DFT results

formula & theory & calculated lowest direct bandgap [eV] \\
\hline
alpha-SeO2 & HSE06+D3(BJ) & 5.460 \\